Simulation summary

HISS gives CaZn$_{2}$TeO$_{6}$ (R3) a calculated widest gap in the density of states around E$_{F}$ of 5.032 eV and a calculated electronic gap between occupied and empty levels of 5.032 eV.
r²SCAN gives the (110) surface of Sr$_{2}$AuSb (strontium gold antimonide) (Fm$\bar{3}$m) (t$_{film}$ = 13.7 Å) a surface energy γ of 0.6 J/m².